Calculated properties

Within r²SCAN with HSE06 band edges, Sn on Sr's site in SrSnO3 (Cmcm) is found to have an emission width at 300 K (hole capture at charge 0) of 0.54 eV.